First-principles data

[DFT (r2SCAN)] Al3GaIn2YN7 (Cm): ΔH_mix relative to In3GaAl3N7 (Cm) and Y3GaAl3N7 (Cm) = -2.884 meV/atom